First-principles data

crystal	system	theory	remark	result
Si(001)-(2×1) with all other surface sites capped by H	reaction SiH2Cl2(g) → SiH2Cl* + Cl* (dissociative adsorption; SiH2Cl goes to the Si atom and Cl to the Ge atom) at neighbouring atoms of two dimers in one row (bare Si and bare Ge), 2.36 nm² cell	r2SCAN+rVV10	this method missed its lab check on barriers	ΔE‡ (from the adsorbed state) 0.19 eV; transition-state energy relative to the separated reactants -0.18 eV; activation energy for the back reaction 1.73 eV; max(E_j − E_i) over all states i and later states j of the reaction path 0.19 eV
Ta(110) with its terrace covered by 3.3 F per nm²	etch step *TaOF2 + *F → TaOF3(g) (the Ta is an adatom, and takes F from the terrace), 1.23 nm² cell	rev-vdW-DF2//r2SCAN+rVV10	not checked against measurements; its electronic state is in doubt	ΔE‡ 0.74 eV; activation energy of the reverse reaction, measured from the adsorbed products 0.22 eV; overall activation energy with desorption included, taken as the largest climb from any state to a later one 3.25 eV
OH-terminated α-cristobalite SiO2(101), 4.9 single SiOH/nm²	reaction O-SiH2(NHtBu)* → O-SiH2(NH2)* + Me2C=CH2 (alkene elimination; following O-H* + SiH2(NHtBu)2 → O-SiH2(NHtBu)* + tBuNH2; the grafted Si is bonded to one O of the surface), 1.63 nm² cell	RPBE//r2SCAN+rVV10	not checked against measurements	forward reaction barrier, E_a,fwd 1.83 eV; reverse reaction barrier relative to the adsorbed product state 1.37 eV
Si(111) with one H on each top Si atom	etch step I2(g) → I (on its neighbour I) + I (on the site's own Ge), with the surface's Ge-I parted, which frees I2 (the first reaction of I2 near the Ge-Si back bond of (*Si)GeI3), 1.15 nm² cell	HSE06-D3(BJ)//r2SCAN+rVV10	r2SCAN+rVV10 missed its lab check on barriers; another bond may react more easily	barrier height measured from the adsorbed state 1.16 eV; transition-state energy relative to the separated reactants 0.41 eV; energy barrier for the back reaction 1.13 eV; largest cumulative energy rise between any state and a later one on the reaction pathway 1.16 eV
organosilicate glass (SiCOH) with two methyl groups to three Si (modelled as Si27C18O45H54)	reaction Si-O + H2 → Si-H + H-O of one molecule with one Si-O bond, at the bond with the lowest transition state found	PBE0-D3(BJ) on r2SCAN+rVV10 geometries	barely checked against measurements; the glass is a bond-switching model; probably about 0.2 eV too low, to judge by coupled cluster on molecules	activation barrier ΔE‡ referenced to the molecule's most stable precursor state at the bond 2.33 eV
TiN(111) capped by 1 ML O in the next-layer N positions, with one in three O bearing H	reaction O-H* + MoCp2H2 → O-MoH(C5H5)2* + H2 (MoCp2H2 = bis(cyclopentadienyl)dihydridomolybdenum), 0.93 nm² cell	optB88-vdW//r2SCAN+rVV10	r2SCAN+rVV10 missed its lab check on barriers; from a constrained structure, not a true saddle	barrier height measured from the adsorbed state 1.06 eV; transition-state energy relative to the separated reactants -0.12 eV
low-k organosilicate glass (SiCOH) with a 1:3 CH3:Si ratio (Si30C10O55H30 supercell)	reaction Si-O + HCl → Si-Cl + H-O of one molecule with one Si-O bond, at the bond with the lowest transition state found	r2SCAN on r2SCAN+rVV10 geometries	barely checked against measurements; the glass is a bond-switching model; probably about 0.2 eV too low, to judge by coupled cluster on molecules	activation barrier ΔE‡ referenced to the molecule's most stable precursor state at the bond 1.21 eV
pristine (0001) facet of β-phase Si3N4	etch step CH3F(g) → CH3 (on 1 N) + F (on 1 Si) (CH3F breaking its C-F bond), 1.50 nm² cell	RPBE//r2SCAN+rVV10	not checked against measurements; a lower path may exist; the surface is metastable, as it has a lower form	barrier height ΔE‡ above the adsorbed pre-reaction complex 0.68 eV; transition-state energy relative to the separated reactants 0.26 eV; energy barrier for the reverse reaction 3.72 eV
amorphous Al2O3 with 7.2 OH per nm²	reaction BCl3 → BCl2* + Cl*, 1.11 nm² cell	ωB97M-V//r2SCAN+rVV10	r2SCAN+rVV10 missed its lab check on barriers; includes a surface proton's move; one patch of a glass that a learned potential made; other bonds change too; the slab has a lower form	barrier height measured from the adsorbed state 0.50 eV
non-crystalline SiCN hydrogenated to 21 at.% H (cell formula Si46N32C26H28)	reaction Si-C + H2O → Si-OH + H-C of one molecule with one Si-C bond, at one 1.9 Å bond picked as typical, with the attacked Si bonded to 2 N and 2 C, and the leaving C to 2 H and 2 Si at angles of 107°, 110° and 112° to the bond	rev-vdW-DF2 on r2SCAN+rVV10 geometries	barely checked against measurements; the glass is a bond-switching model; other bonds change too; this glass's gap and easiest reactions may be those of defects; probably about 0.2 eV too low, to judge by coupled cluster on molecules; includes the molecule's move from another atom, where it may react more easily	activation barrier ΔE‡ referenced to the molecule's most stable precursor state at the bond 1.56 eV
clean (001) surface of germanium with 2×1 periodicity	reaction BH3(g) → BH2* + H* (dissociative adsorption) at neighbouring atoms of two dimers in one row (bare Ge and bare Ge), 2.56 nm² cell	HSE06-D3(BJ)//r2SCAN+rVV10	r2SCAN+rVV10 missed its lab check on barriers	ΔE‡ (from the adsorbed state) 0.75 eV; transition-state energy relative to the separated reactants -0.70 eV; activation energy for the back reaction 0.49 eV
hydroxylated monoclinic ZrO2(-111), with 4.5 bridging OH per nm², carrying the product of O-H* + Ru(EtCp)2 → O-Ru(EtCp)* + EtCpH	reaction Ru(EtCp)* + H2 → RuH* + EtCpH, 1.33 nm² cell	HSE06-D3(BJ)//r2SCAN+rVV10	not checked against measurements; a lower path may exist; the precursor's own reaction is doubtful	barrier height measured from the adsorbed state 1.36 eV; transition-state energy relative to the separated reactants 1.14 eV
clean (001) surface of germanium with 2×1 periodicity	reaction Ga (adatom) + Ge (top layer) → Ga (top layer) + Ge (adatom) (an adatom's exchange into the top layer), 2.56 nm² cell	RPBE//r2SCAN+rVV10	not checked against measurements	forward reaction barrier, E_a,fwd 0.73 eV; activation energy for the back reaction 0.37 eV
AlN(0001) with 0.75 ML NH2 + 0.25 ML NH3 on the surface Al atoms	reaction N-H* + Hf(NEtMe)4 → N-Hf(NEtMe)3* + HNEtMe (Hf(NEtMe)4 = tetrakis(ethylmethylamido)hafnium), 1.00 nm² cell	HSE06-D3(BJ)//r2SCAN+rVV10	r2SCAN+rVV10 missed its lab check on barriers; crowded by its periodic images; the polar slab has an unscreened field	barrier height measured from the adsorbed state 1.04 eV; transition-state energy relative to the separated reactants 0.00 eV
bare a-HfO2	reaction Hf(NEtMe)4 → Hf(NEtMe)3* + NEtMe* (Hf(NEtMe)4 = tetrakis(ethylmethylamido)hafnium), 1.19 nm² cell	r2SCAN+rVV10	this method missed its lab check on barriers; crowded by its periodic images; one patch of a glass that a learned potential made; the adsorbed molecule has a nearly broken bond	barrier height measured from the adsorbed state 0.35 eV
otherwise H-passivated 4H-SiC(000-1) surface with bilayer-high steps	reaction C2H2(g) → C2H2* (addition to dangling bonds; one C atom bonds to each site) at two neighbouring atoms of a step's edge (bare Si and bare Si), 2.62 nm² cell	RPBE//r2SCAN+rVV10	r2SCAN+rVV10 missed its lab check on barriers; a spin crossing wasn't calculated; a structure isn't fully relaxed; its electronic state is in doubt	forward barrier from an intermediate state 0.09 eV; transition-state energy relative to the separated reactants 0.17 eV; activation energy for the back reaction 3.48 eV; max(E_j − E_i) over all states i and later states j of the reaction path 0.17 eV